Task: estimate the MACE-MPA-0 (machine-learned potential) result for Ta2O5 in Cmmm.
Answer: E − E(I4/mmm) -124.2 meV atom⁻¹

Q: What does PBEsol give for monoclinic niobium pentoxide (Nb₂O₅) in P2/m, #10?
A: The E − E(I4/mmm) is -122.1 meV atom⁻¹.

Q: What does PET-OMat-S (machine-learned potential) give for MnP4 in I4/mmm (started as Immm) (remark: not the ground state)?
A: The E − E(I4/mmm) is 0.00 meV atom⁻¹.

Q: What does rev-vdW-DF2 give for B3 lithium chloride?
A: The E − E(I4/mmm) is -61.56 meV atom⁻¹.

Task: estimate the r2SCAN+rVV10 result for orthorhombic strontium peroxide (SrO₂) in Cmcm, #63 (remark: doubtful: it includes the strain energy of another functional's geometry).
Answer: E − E(I4/mmm) 77.97 meV atom⁻¹

Task: estimate the EAM (force field) result for fcc copper.
Answer: E − E(I4/mmm) -28.36 meV atom⁻¹

Task: estimate the LDA result for hexagonal mercurous bromide (HgBr) in P6₃mc, #186.
Answer: E − E(I4/mmm) 359.3 meV atom⁻¹

Task: estimate the r2SCAN result for orthorhombic barium peroxide (BaO₂) in Pnma, #62.
Answer: E − E(I4/mmm) 23.04 meV atom⁻¹

Q: What does PBE+rVV10L give for alpha-quartz SiO2 in P3221 (remark: doubtful: it includes the strain energy of another functional's geometry)?
A: The E − E(I4/mmm) is -26.78 meV atom⁻¹.

Q: What does PBEsol give for hexagonal tungsten mononitride (WN) in P6₃/mmc, #194 (remark: doubtful: it includes the strain energy of another functional's geometry)?
A: The E − E(I4/mmm) is -192.7 meV atom⁻¹.